Calculations on the formation of Sn(OH)$_3$(OOH) and Sn(OH)$_3$(NH$_2$) from H$_2$O$_2$ and Sn(OH)$_3$(NHSn(OH)$_3$) in an aqueous medium (pure water as a continuum only, non-dissociated solutes at 1 mol/L) with PBE0-D3(BJ)/SMD//B3LYP-D4 (remark: checked against only a few measurements) yield a Gibbs energy of reaction at 25 °C of 2.9 kJ/mol.
Calculations on the aqueous reaction H3PO4 + [In(OH)3(NH2)]⁻ → NH3 + [P(O)(OH)2(OIn(OH)3)]⁻ (pure water as a continuum only, non-dissociated solutes at 1 mol/L) with LC-ωPBE-D3(BJ)/SMD//B3LYP-D4 (remark: checked against only a few measurements) yield a Gibbs energy of reaction at 25 °C of -115.3 kJ/mol.
With ωB97M-V/C-PCM//B3LYP-D4, we obtain for the aqueous reaction with reactants H$_2$O$_2$ and GeCl$_2$(OH)(OGeH$_3$) and products GeCl$_2$(OH)(OOH) and GeH$_3$(OH) (pure water as a continuum only, non-dissociated solutes at 1 mol/L) (remark: checked against only a few measurements) a Gibbs energy of reaction at 25 °C of 24.9 kJ/mol.
With r²SCAN-D4/SMD//B3LYP-D4, we obtain for the aqueous reaction with reactants HF and Ge(OH)$_2$(SiH$_3$)$_2$ and products GeF(OH)$_2$(SiH$_3$) and SiH$_4$ (pure water as a continuum only, non-dissociated solutes at 1 mol/L) (remark: checked against only a few measurements; the continuum hydrates HF too weakly) a Gibbs energy of reaction at 25 °C of -72.8 kJ/mol.
Calculations on the aqueous reaction H2SO4 + Ga(OH)2(OGa(OH)2(H2O))(H2O) → S(O)2(OH)(OGa(OH)2(H2O)) + Ga(OH)3(H2O) (pure water as a continuum only, non-dissociated solutes at 1 mol/L) with PBE0-D3(BJ)/SMD//B3LYP-D4 (remark: checked against only a few measurements) yield a Gibbs energy of reaction at 25 °C of -14.7 kJ/mol.
With PBE0-D3(BJ)/SMD//B3LYP-D4, we obtain for the aqueous reaction H3PO4 + Si(OH)3(NHSiH3) → SiH3(NH2) + Si(OH)3(OP(O)(OH)2) (undissociated molecules at 1 mol/L in pure water, no explicit solvent) (remark: checked against only a few measurements) a Gibbs energy of reaction at 25 °C of -28.2 kJ/mol.
Calculations on the aqueous reaction with reactants HF and SiF$_2$(OH)(OSiF$_3$) and products SiF$_4$ and SiF$_2$(OH)$_2$ (pure water as a continuum only, non-dissociated solutes at 1 mol/L) with r²SCAN-D4/SMD//B3LYP-D4 (remark: checked against only a few measurements; the continuum hydrates HF too weakly) yield a Gibbs energy of reaction at 25 °C of -25.5 kJ/mol.
Calculations on the aqueous reaction with reactants HF and GeH(GeH$_3$)$_3$ and products GeHF(GeH$_3$)$_2$ and GeH$_4$ (pure water as a continuum only, non-dissociated solutes at 1 mol/L) with ωB97M-V/C-PCM//B3LYP-D4 (remark: checked against only a few measurements) yield a Gibbs energy of reaction at 25 °C of -13.5 kJ/mol.
Calculations on the aqueous reaction with reactants CH$_3$C(O)OOH and Si(OH)(SiH$_3$)$_2$(SnH$_3$) and products CH$_3$COOH and Si(OH)(SiH$_3$)(SnH$_3$)(OSiH$_3$) (pure water as a continuum only, non-dissociated solutes at 1 mol/L) with LC-ωPBE-D3(BJ)/SMD//B3LYP-D4 (remark: checked against only a few measurements) yield a Gibbs energy of reaction at 25 °C of -507.9 kJ/mol.
With DLPNO-CCSD(T)/CBS//B3LYP-D4 plus ωB97M-V/SMD solvation, we obtain for the aqueous reaction with reactants H$_2$O$_2$ and SiH$_2$(OH)(GeH$_3$) and products H$_2$O and SiH$_2$(OH)(OGeH$_3$) (pure water as a continuum only, non-dissociated solutes at 1 mol/L) (remark: checked against only a few measurements) a Gibbs energy of reaction at 25 °C of -468.3 kJ/mol.
With ωB97M-V/C-PCM//B3LYP-D4, we obtain for the aqueous reaction HF + H16Si10 (SMILES [SiH2]1[SiH]2[SiH2][SiH]3[SiH2][SiH]1[SiH2][SiH]([SiH2]2)[SiH2]3) → H15FSi10 (SMILES F[Si]12[SiH2][SiH]3[SiH2][SiH]([SiH2][SiH]([SiH2]3)[SiH2]1)[SiH2]2) + H2 (pure water as a continuum only, non-dissociated solutes at 1 mol/L) (remark: checked against only a few measurements) a Gibbs energy of reaction at 25 °C of -73.7 kJ/mol.
With DLPNO-CCSD(T)/CBS//B3LYP-D4 plus ωB97M-V/SMD solvation, we obtain for the aqueous reaction with reactants HF and Ge(OH)$_3$(SiH$_3$) and products GeF(OH)$_3$ and SiH$_4$ (pure water as a continuum only, non-dissociated solutes at 1 mol/L) (remark: checked against only a few measurements; the continuum hydrates HF too weakly) a Gibbs energy of reaction at 25 °C of -46.5 kJ/mol.
Calculations on the aqueous reaction with reactants H$_2$O and Si(OH)(SiH$_3$)$_2$(SnH$_3$) and products Si(OH)$_2$(SiH$_3$)(SnH$_3$) and SiH$_4$ (pure water as a continuum only, non-dissociated solutes at 1 mol/L) with LC-ωPBE-D3(BJ)/SMD//B3LYP-D4 (remark: checked against only a few measurements) yield a Gibbs energy of reaction at 25 °C of -83.1 kJ/mol.
With PBE0-D3(BJ)/SMD//B3LYP-D4, we obtain for the aqueous reaction CH3COOH + Si(CH3)(OSiH3)3 → Si(CH3)(OSiH3)2(OC(O)(CH3)) + SiH3(OH) (undissociated molecules at 1 mol/L in pure water, no explicit solvent) (remark: checked against only a few measurements) a Gibbs energy of reaction at 25 °C of 27.9 kJ/mol.
Calculations on the aqueous reaction with reactants H$_2$O and SiH(GeH$_3$)$_3$ and products Si(OH)(GeH$_3$)$_3$ and H$_2$ (pure water as a continuum only, non-dissociated solutes at 1 mol/L) with LC-ωPBE-D3(BJ)/SMD//B3LYP-D4 (remark: checked against only a few measurements) yield a Gibbs energy of reaction at 25 °C of -35.0 kJ/mol.
With ωB97M-V/SMD//B3LYP-D4, we obtain for the aqueous reaction with reactants HCl and GeH$_3$(OH) and products H$_2$O and GeH$_3$Cl (pure water as a continuum only, non-dissociated solutes at 1 mol/L) (remark: checked against only a few measurements) a Gibbs energy of reaction at 25 °C of -49.6 kJ/mol and an electronic energy of reaction of -64.1 kJ/mol.
With PBE0-D3(BJ)/SMD//B3LYP-D4, we obtain for the aqueous reaction with reactants H$_2$O and SiH(OSiH$_3$)$_3$ and products Si(OH)(OSiH$_3$)$_3$ and H$_2$ (pure water as a continuum only, non-dissociated solutes at 1 mol/L) (remark: checked against only a few measurements) a Gibbs energy of reaction at 25 °C of -78.4 kJ/mol.
With DLPNO-CCSD(T)/CBS//B3LYP-D4 plus ωB97M-V/SMD solvation, we obtain for the aqueous reaction HF + Si(OH)3(NHSiF3) → SiF3(NH2) + SiF(OH)3 (undissociated molecules at 1 mol/L in pure water, no explicit solvent) (remark: checked against only a few measurements; the continuum hydrates HF too weakly) a Gibbs energy of reaction at 25 °C of -79.1 kJ/mol.
With DLPNO-CCSD(T)/CBS//B3LYP-D4 plus ωB97M-V/SMD solvation, we obtain for the aqueous process that converts HCl + Y(OH)$_2$(OYCl$_2$(H$_2$O))(H$_2$O) to YCl$_3$(H$_2$O) + Y(OH)$_3$(H$_2$O) (pure water as a continuum only, non-dissociated solutes at 1 mol/L) (remark: checked against only a few measurements) a Gibbs energy of reaction at 25 °C of -22.5 kJ/mol.
Calculations on the aqueous reaction SiH2(CH3)(SiH2OH) + H2O2 → SiH2(CH3)(OSiH2OH) + H2O (undissociated molecules at 1 mol/L in pure water, no explicit solvent) with ωB97M-V/C-PCM//B3LYP-D4 (remark: checked against only a few measurements) yield a Gibbs energy of reaction at 25 °C of -551.5 kJ/mol.
Calculations on the aqueous reaction with reactants NH$_3$ and Si(OH)(OSiH$_3$)$_3$ and products Si(OH)(NH$_2$)(OSiH$_3$)$_2$ and SiH$_3$(OH) (pure water as a continuum only, non-dissociated solutes at 1 mol/L) with DLPNO-CCSD(T)/CBS//B3LYP-D4 plus ωB97M-V/SMD solvation (remark: checked against only a few measurements) yield a Gibbs energy of reaction at 25 °C of 52.3 kJ/mol.
Calculations on the aqueous reaction SiF3(OSiF3) + H2O → SiF3(OH) + SiF3(OH) (undissociated molecules at 1 mol/L in pure water, no explicit solvent) with ωB97M-V/C-PCM//B3LYP-D4 (remark: checked against only a few measurements) yield a Gibbs energy of reaction at 25 °C of -14.5 kJ/mol.
With r²SCAN-D4/SMD//B3LYP-D4, we obtain for the formation of Zr(OH)$_3$(OOH) and Zr(OH)$_4$ from H$_2$O$_2$ and Zr(OH)$_3$(OZr(OH)$_3$) in an aqueous medium (pure water as a continuum only, non-dissociated solutes at 1 mol/L) (remark: checked against only a few measurements) a Gibbs energy of reaction at 25 °C of -2.0 kJ/mol.
Calculations on the formation of Ta(O)(OH)$_2$(NH$_2$) and Ta(O)(OH)$_2$(OOH) from H$_2$O$_2$ and Ta(O)(OH)$_2$(NHTa(O)(OH)$_2$) in an aqueous medium (pure water as a continuum only, non-dissociated solutes at 1 mol/L) with r²SCAN-D4/SMD//B3LYP-D4 (remark: checked against only a few measurements) yield a Gibbs energy of reaction at 25 °C of -38.7 kJ/mol.